Simulation summary

ordered Ba0.5Sr0.5ZrO3 [I-42m, tetragonal] | AM05 (remark: doubtful: it includes the strain energy of another functional's geometry) | formation energy from the elements: -3.4 eV atom⁻¹